DFT results

- Sc₄MgRh₃ (space group P4/mmm): r2SCAN partial DOS of Sc 3d states at EF per eV and Sc atom 0.67, partial DOS of Rh 4d states at EF per eV and Rh atom 0.43
- La₂PtAgGe₄ (space group Amm2): r2SCAN partial DOS of La 5d states at EF per eV and La atom 0.37, partial DOS of La 4f states at EF per eV and La atom 0.096, partial DOS of Pt 5d states at EF per eV and Pt atom 0.22, partial DOS of Ag 4d states at EF per eV and Ag atom 0.070, partial DOS of Ge 4s states at EF per eV and Ge atom 0.052, partial DOS of Ge 4p states at EF per eV and Ge atom 0.26
- CaRhPtGe2 (space group I-4m2): r2SCAN partial DOS of Ca 3d states at EF per eV and Ca atom 0.30, partial DOS of Rh 4d states at EF per eV and Rh atom 0.81, partial DOS of Pt 5d states at EF per eV and Pt atom 0.44, partial DOS of Ge 4s states at EF per eV and Ge atom 0.026, partial DOS of Ge 4p states at EF per eV and Ge atom 0.37
- V₃Fe₂ (space group P4/mmm): r2SCAN partial DOS of V 3d states at EF per eV and V atom 0.87, partial DOS of Fe 3d states at EF per eV and Fe atom 0.40
- Ag₄SnSe₄ (space group Cmcm): r²SCAN+rVV10 partial DOS of Ag 4d states at EF per eV and Ag atom 0.005, partial DOS of Sn 5s states at EF per eV and Sn atom 0.00, partial DOS of Sn 5p states at EF per eV and Sn atom 0.001, partial DOS of Se 4p states at EF per eV and Se atom 0.016
- Ca₆RhAu₂ (space group P-62m): r2SCAN partial DOS of Ca 3d states at EF per eV and Ca atom 0.27, partial DOS of Rh 4d states at EF per eV and Rh atom 0.18, partial DOS of Au 5d states at EF per eV and Au atom 0.024
- BaInGeF (space group P4/nmm): r²SCAN+rVV10 partial DOS of Ba 5d states at EF per eV and Ba atom 0.042, partial DOS of In 5s states at EF per eV and In atom 0.076, partial DOS of In 5p states at EF per eV and In atom 0.050, partial DOS of Ge 4s states at EF per eV and Ge atom 0.006, partial DOS of Ge 4p states at EF per eV and Ge atom 0.29, partial DOS of F 2p states at EF per eV and F atom 0.003
- HgBiSb (space group C2/m): r²SCAN+rVV10 partial DOS of Hg 5d states at EF per eV and Hg atom 0.005, partial DOS of Bi 6s states at EF per eV and Bi atom 0.015, partial DOS of Bi 6p states at EF per eV and Bi atom 0.17, partial DOS of Sb 5s states at EF per eV and Sb atom 0.012, partial DOS of Sb 5p states at EF per eV and Sb atom 0.17
- Mg₂PdZn₂ (space group C2/c): r2SCAN partial DOS of Pd 4d states at EF per eV and Pd atom 0.12, partial DOS of Zn 3d states at EF per eV and Zn atom 0.006
- Co₃C (space group Pnma): r2SCAN partial DOS of Co 3d states at EF per eV and Co atom 0.98, partial DOS of C 2p states at EF per eV and C atom 0.18
- BaCa₂Au₉ (space group R-3m): r2SCAN partial DOS of Ba 5d states at EF per eV and Ba atom 0.52, partial DOS of Ca 3d states at EF per eV and Ca atom 0.36, partial DOS of Au 5d states at EF per eV and Au atom 0.095
- IrPt4 (space group I4/m): r2SCAN partial DOS of Ir 5d states at EF per eV and Ir atom 2.11, partial DOS of Pt 5d states at EF per eV and Pt atom 1.24